{"formula": "gas-phase reaction SiCl3(acac) → SiCl2(acac) + Cl", "case": "acac: acetylacetonato", "xc": "PBE0-D3(BJ)", "Si-Cl distance to the leaving ligand in the reactant [Å]": 2.116, "total Wiberg-Mayer bond order to the leaving ligand": 0.76, "relaxed force constant of the bond that breaks [N/m]": 197, "Bader charge on the leaving ligand in the reactant [e]": -0.76, "electronic dissociation energy to unrelaxed fragments [kJ/mol]": 446}